PBEsol predicts that the (11-20) surface of CoPt2O6 [P-31m] (10.2 Å film) has an E_surf of 1.36 J/m2.

r2SCAN gives v_{Nb}⁰ in cubic Nb4GaS8 [F-43m] (supercell size: 26 atoms) an electronic density of states near the Fermi level (within about 0.4 eV) of 0.436 states/eV per atom.

LDA gives YTi2Ga2 [I4/mmm] an electronic density of states near the Fermi level (within about 0.2 eV) of 1.254 states/eV per atom, a near-EF spin polarization of -5.44 % and a largest atomic spin magnetic moment of 0.427 μ_B.

HSE12s+SOC predicts that the (11-20) rhombohedral Zn4S3Te surface [R3m] (3.9 Å thick film) has a valence band maximum below the vacuum level of 6.56 eV.

r2SCAN predicts that monoclinic In4NAs3 [P2_1] has a cell length a of 7.134 Å, a length of lattice vector b of 7.126 Å and a lattice parameter c of 7.149 Å.

r2SCAN predicts that Cu_{Fe} (next to 8 Fe) in D03 Fe3Ga [Fm-3m] (1 out of 24) (remark: doubtful) has a substitution energy of 0.54 eV.

PBEsol predicts that Ti4CoZn3 [P4/mmm] has a formation enthalpy of -0.25 eV atom⁻¹.

HSE06 gives the (100) tetragonal PtNi2Ga surface [I-4m2] (7.5 Å thick film) an electronic density of states near the Fermi level (within about 0.2 eV) of 0.586 states/eV per atom.

PBEsol gives the (100) tetragonal Sr2Zn3As2O2 surface [I4/mmm] (6.1 Å thick film) an electron affinity of 3.61 eV.

r²SCAN+rVV10 predicts that the (11-20) surface of YAgOSe [R-3m] (7.9 Å film) has an E_surf of 0.76 J/m2.

PET-MAD-S 1.6 (machine-learned potential) predicts that the (101) surface of Zr2Ge [I4/mcm] (8.3 Å film) has an E_surf of 1.82 J/m2.

rSCAN predicts that tetragonal FeGaAl [I4mm] (remark: doubtful: the gap is so narrow that the bands may be inverted) has an electron effective mass m* of 2.08 m₀.

PBEsol gives the (11-20) trigonal BaGeOsO6 surface [P312] (10.3 Å thick film) an E_surf of 0.48 J/m2.

HSE06 predicts that the (110) monoclinic Ta3MoN4 surface [P2/m] (12.5 Å thick film) (remark: doubtful: it includes the strain energy of another functional's geometry) has an E_surf of 2.42 J/m2.

HSE06 gives Pt_{Ni} in tetragonal NiIn2Te4 [I-4] (1 out of 5) (remark: doubtful: the cells may be in different spin or electronic states, so their differences needn't come from the stated change) a substitution energy of -0.80 eV.

HSE06 predicts that Zn_{Hg} in stannite-type Cu2HgGeTe4 (1 out of 4) (remark: doubtful: it includes the strain energy of another functional's geometry) has a substitution energy of -0.52 eV.

r²SCAN+rVV10 gives Lu substituting for Y in Y2Sc3In3N8 [C2/m] (1 in 4) a substitution energy of -0.37 eV.

r²SCAN+SOC gives In_{i}⁰ in rhombohedral Ag6InAl [R-3] (supercell size: 32 atoms) an electronic density of states near the Fermi level (within about 0.4 eV) of 0.267 states/eV per atom.

r2SCAN gives F_{i}⁰ in monoclinic AuAsO3 [C2/m] (supercell size: 30 atoms) a greatest distance moved by any host atom of 0.164 Å.

PBEsol gives monoclinic Cs2Tl3IBr4 [Cm] an E_mix (ref. Cs2Tl3I5 and Cs2Tl3Br5, both C2/m) of 3.703 meV atom⁻¹.

r2SCAN gives Se_{P} (next to 1 Al and 3 Ga) in monoclinic Ga6AlP2As5 [Cm] (1 out of 6) a cell length a of 17.32 Å, a length of lattice vector b of 3.993 Å, a lattice parameter c of 9.749 Å, a doped-site bond distance d_avg, averaged over the 4 nearest neighbours of 2.555 Å and a relative change in volume per atom of 1.452 %.

PBEsol gives In_{V} in hexagonal VS [P-6m2] (1 out of 18) an electronic density of states near the Fermi level (within about 0.4 eV) of 0.726 states/eV per atom.

r²SCAN+D4 predicts that the (110) surface of BaSiF6 [Fm-3m] (12.1 Å film) has an electron affinity of 1.79 eV.

r²SCAN+SOC gives Pt7Sn3 [C2/m] an electronic density of states near the Fermi level (within about 0.2 eV) of 0.266 states/eV per atom.